DFT (LDA) run on Mg2MnCl6 (C2/m), FM state finished: largest local spin magnetic moment μ_spin = 4.576 μB
DFT (PBEsol) run on Pt4Zn3Al (I4/mmm) finished: compression modulus = 204 GPa
HSE06+D3 run on HRhS2 (Pmn21), -1.6% biaxial strain in the (010) plane finished: lattice parameter a = 3.467 Å, lattice constant b = 7.956 Å, c-axis lattice parameter = 4.518 Å, volumetric mass density = 4.478 g/cm³, mean nearest-neighbour (NN) spacing = 1.826 Å, shortest Rh–neighbor distance in the first coordination shell = 2.311 Å
DFT (PBEsol) run on lead telluride (P63/mmc), -2% strain applied along the [0001] axis finished: reflectance (589 nm) = 63.07 %, index of refraction at 589 nm = 4.851, optical constant k at λ = 589 nm = 4.279, index of refraction at 193 nm = 0.531, optical constant k at λ = 193 nm = 1.933 [measured: unstrained PbTe (Fm-3m): refractive index 5.5 (at 10600 nm, 298 K)]
AM05 run on RbK4AgAs2 (R-3m) (remark: doubtful: it includes the strain energy of another functional's geometry) finished: E_f = -0.39 eV atom⁻¹
MACE-MPA-0 (machine-learned potential) run on ordered Cd0.625Hg0.375Se0.75Te0.25 (R3m), -1.5% strain applied along the [1-100] axis finished: total energy per atom referenced to zero strain = 0.824 meV per atom, longitudinal stress in uniaxial tension (+) or compression (−) = -0.535 GPa
r2SCAN+D3(BJ) run on C5H4O3 (P21/c), 2 GPa finished: theoretical lowest direct bandgap = 3.643 eV
DFT (r2SCAN) run on PbHg2SeTe2 (P3m1), keeping the PbCd2SeTe2 lattice finished: theoretical bandgap energy = 0.17 eV